Simulation summary

Crystal  Symmetry  Case  Functional  Remark  Vacuum work function [eV]  measured
NiCu  -  thin (001)-oriented layer, about 8 Å thick ({311} on the underlying cubic axes), with Mn for the outermost Cu  LDA  -  4.42  -
HfRu  -  thin (110)-oriented layer, about 11 Å thick, with Be for the outermost Hf  PBEsol+SOC  -  4.46  -
Nb3TiO8  Cmmm  (010) surface, 3.5 Å film  r2SCAN  -  5.31  -
ZrTiSi2  Pmc21  (010) surface, 5.1 Å film  r2SCAN  -  3.94  -
Fe3Sn  P63/mmc  (0001) surface, 6.4 Å film  r2SCAN  -  4.56  -
TaWMoS6  -  Br substituting for S (next to 1 Ta and 2 W) in a sheet, 1 in 30  r2SCAN  doubtful  5.86  -
TiNiGe  Pnma  (010) surface, 3.8 Å film  PBEsol  -  4.24  -
WSeTe  -  neutral W_Se in a sheet, 36-atom cell  r2SCAN  doubtful  4.21  -
TaW2Mo3  Cmm2  (010) surface, 9.0 Å film  PBEsol  -  4.79  -
Ta2TiC3  Immm  (010) surface, 8.9 Å film  PBE  -  3.62  -
RuNiGe2  Pmn21  (010) surface, 16.8 Å film  PBEsol  -  4.58  -
HfZrC2  P4/nmm  (100) surface, 6.6 Å film  PBEsol  -  3.22  -
θ-Fe3C  -  (100) surface, 12.5 Å film  PBE  -  4.14  -
theta-Al2Cu  I4/mcm  (101) surface, 7.5 Å film  vdW-DF-cx  -  4.36  -
HfSn3Te2S6  -  2D slab  optB88-vdW  doubtful  5.60  -
ZrTe5  Cmcm  2D slab, 2 layers  r²SCAN+D3(BJ)  -  4.43  -
WSi2  -  thin (001)-oriented layer, about 12 Å thick, with Ge for the outermost Si  PBEsol  -  4.50  -
YPb3  Pm-3m  (111) surface, 17.0 Å film  PBE  -  3.73  -
Pt2S2SeTe  Cm  (010) surface, 7.5 Å film  r2SCAN  -  5.19  -
NbBiCl  P3m1  2D slab, 1 layer  PBE+D3(BJ)  -  3.74  -
Ti2HfCN2  Immm  (010) surface, 8.9 Å film  LDA  -  3.39  -
tetragonal Pt2Si  -  (100) surface, 9.8 Å film  r2SCAN  -  5.23  Pt2Si (I4/mmm): work function 5.6 eV
ZrTiSe4  -  Cl_Se (next to 2 Ti and 1 Zr) in a sheet, 1 in 24  LDA  -  5.52  -
Fe2PCl  P4mm  sheet, 2 layers  rev-vdW-DF2  doubtful  4.84  -
RuCo3Al4  P4/mmm  (110) surface, 10.1 Å film  PBE  -  4.98  -
TaNbGa6  Cmme  (110) surface, 11.5 Å film  PBE  -  4.25  -
Na2Au  I4/mcm  (101) surface, 6.5 Å film  PBEsol  -  2.67  -
IrCo2  Immm  (100) surface, 5.1 Å film  PBEsol  doubtful  4.85  -
WMoTe3S  -  sheet  PBE  doubtful  4.92  -
HfSi  -  thin (100)-oriented layer, about 14 Å thick, with Zr for the outermost Hf  PBEsol  -  2.68  -
hexagonal WN  P-6m2  (11-20) surface, 10.0 Å film  LDA  -  4.76  WN (phase not stated): work function 5 eV (capacitor top electrode material)
MoB4  Immm  (110) surface, 12.6 Å film  r2SCAN  -  5.12  -